Computed values

According to RPBE ΔSCF on r2SCAN+rVV10 geometries, a surface Mo atom (bonded to 10 Mo, and to N of the adsorbate; 0.1 Å above the adsorbate-free surface's top heavy atom; one of 2 alike) beside the adsorbed product of the step SiMe3* → SiMe2* + Me* (earlier: SiMe3(NMe2) dissociates at its bond to NMe2) on bare (110)-oriented molybdenum surface (surface coverage 0.89 nm⁻²) (remark: its lab check passed, but had no case like this; the product may have lower forms) has a core-level Mo 3d5/2 binding energy (from the Fermi level, calibrated to one measured line) of 227.75 eV and a core-level Mo 3d5/2 binding-energy shift (relative to the substrate's own line) of -0.14 eV.

At the HSE06 ΔSCF on r2SCAN+rVV10 geometries level, a Mo atom (in C10H23MoN3; bonded to 3 N, and to O of the surface) of the adsorbed product of the step O-Mo(NtBu)2(NMe2)* + O → O-Mo(NtBu)2(NMeCH2)* + OH (earlier: Mo(NtBu)2(NMe2)2 binds at O-H and loses NMe2 as HNMe2) on α-cristobalite SiO2(101) with 4.9 Q³ silanols/nm² (surface coverage 0.61 nm⁻²) (remark: its lab check passed, but had no case like this; its calibration, in a metal, may not carry over; the product may have lower forms; about the mean of a spin-split line; less sure for a transition metal in a compound) shows a core-level Mo 3d5/2 binding energy (from the vacuum level of the adsorbate-free surface, calibrated to one measured line) of 235.97 eV.